Simulation summary

Within DFT-HSE06, a rhodium atom occupying an aluminum lattice site in ordered Ga$_{0.875}$Al$_{0.125}$As (#216) (an ordered alloy) (remark: a lower state may be missing) is found to have an E$_{ZPL}$ (electron capture, initial charge +1) of 0.98 eV.